Y8FeNi7Bi8 (331) (#216) was studied in r²SCAN, where its surface energy equals 1.26 J/m².
Ti5Te (001) (#12) was studied in r²SCAN, where its surface energy equals 1.07 J/m².
Within r²SCAN, the (121) surface of Ba2Sb2O7 (Imma) (remark: may be polar) is found to have a surface energy of 1.23 J/m².
Within r²SCAN, La3BiO6 (11-23) (#148) is found to have a surface energy of 0.74 J/m².
Li2MgSiSe4 (010) (#31) was studied in r²SCAN, where its surface energy equals 0.23 J/m².
Within GGA-PBEsol, Al3TiN4 (100) (#221) is found to have a surface energy of 1.52 J/m².
Within GGA-PBEsol, Zr5Ge3 (10-10) (#193) is found to have a surface energy of 2.13 J/m².
Within r²SCAN, the (100) surface of YInS3 (Pnma) is found to have a surface energy of 0.21 J/m².